When Al(acac)(CH$_3$)$_2$/Mo(321) (acac: acetylacetonate) is calculated with r²SCAN+rVV10//rev-vdW-DF2 (remark: the same calculation in rev-vdW-DF2 missed its lab check on binding energies; some starts fell apart, so it may be short-lived), the harmonic ΔG$_{ads}$ at 200 °C, 10 Pa is -2.58 eV, the harmonic ΔG$_{ads}$ at 300 °C, 10 Pa is -2.24 eV and the harmonic ΔG$_{ads}$ at 400 °C, 10 Pa is -1.92 eV.